Computed values

PBEsol gives Hf-substituted rutile TiO₂ (6 Hf_Ti per 8-f.u. cell) (one quasi-random cell, stress-free, space group Cm, the ideal rutile cell's axes a ≤ b) (remark: not checked against measurements; undoped rutile TiO2 comes out much too soft; includes local shifts around the defects) a mean polar displacement of Ti along a of 0.104 Å, a mean polar displacement of Ti along b of 0.104 Å and a mean polar displacement of Ti along c of 0.007 Å.

r2SCAN+rVV10 gives Si-substituted rutile TiO₂ (1 Si_Ti per 8-f.u. cell) ((110) film clamped to the lattice of SnO2, space group P1, the ideal rutile cell's axes a ≤ b) (remark: not checked against measurements; for one orientation of the dopants; undoped rutile TiO2 comes out much too soft; includes local shifts around the defects) a mean polar displacement of Ti along a of 0.016 Å, a mean polar displacement of Ti along b of 0.039 Å and a mean polar displacement of Ti along c of 0.076 Å.

LDA gives Hf-substituted rutile TiO₂ (4 Hf_Ti per 8-f.u. cell) (one quasi-random cell, stress-free, space group Cm, the ideal rutile cell's axes a ≤ b) (remark: not checked against measurements; undoped rutile TiO2 comes out much too soft; includes local shifts around the defects) a mean polar displacement of Ti along a of 0.062 Å, a mean polar displacement of Ti along b of 0.062 Å and a mean polar displacement of Ti along c of 0.009 Å.

LDA predicts that rutile-structured TiO₂ ((111) film clamped to the lattice of IrO2, space group Cm, the ideal rutile cell's axes a ≤ b) (remark: not checked against measurements; functionals disagree on whether it's polar; its symmetry isn't settled; undoped rutile TiO2 comes out much too soft) has a mean polar displacement of Ti along a of 0.001 Å, a mean polar displacement of Ti along b of 0.001 Å, a mean polar displacement of Ti along c of 0.002 Å and an ionic polarization from formal charges of 0.6 μC/cm².

r2SCAN+rVV10 predicts that rutile TiO₂ with 2 Ti replaced by Al and 1 oxygen vacancy in a supercell of 8 formula units (lowest arrangement found, (101) film at -1% biaxial strain, space group P1, the ideal rutile cell's axes) (remark: not checked against measurements; undoped rutile TiO2 comes out much too soft; includes local shifts around the defects) has a mean polar displacement of Ti along a of 0.032 Å, a mean polar displacement of Ti along b of 0.032 Å, a mean polar displacement of Ti along c of 0.042 Å and an ionic polarization from formal charges of 11.2 μC/cm².

LDA gives perovskite-phase SrTiO₃ with 2 interstitial hydrogen and 1 strontium vacancy for every 4 formula units (lowest arrangement found, stress-free, space group Cm, pseudocubic axes a ≤ b ≤ c) (remark: not checked against measurements; omits the quantum motion that keeps real SrTiO3 non-polar; includes local shifts around the defects) a mean polar displacement of Ti along a of 0.008 Å, a mean polar displacement of Ti along b of 0.144 Å and a mean polar displacement of Ti along c of 0.000 Å.

LDA predicts that the 8-formula-unit CaTiO₃ perovskite supercell with 4 Y substituted for Ca and 4 Al for Ti (one quasi-random cell, stress-free, space group P1, pseudocubic axes a ≤ b ≤ c) (remark: not checked against measurements; the perovskite cell's tilts and polarity may come from its cation order; includes local shifts around the defects) has a mean polar displacement of Ti along a of 0.011 Å, a mean polar displacement of Ti along b of 0.011 Å and a mean polar displacement of Ti along c of 0.017 Å.

LDA predicts that rutile TiO2 with 2 Ta for Ti and 2 N for O in 8 formula units (lowest arrangement found, stress-free, space group P1, the ideal rutile cell's axes a ≤ b) (remark: not checked against measurements; undoped rutile TiO2 comes out much too soft; includes local shifts around the defects) has a mean polar displacement of Ti along a of 0.026 Å, a mean polar displacement of Ti along b of 0.014 Å, a mean polar displacement of Ti along c of 0.044 Å and an ionic polarization from formal charges of 8.0 μC/cm².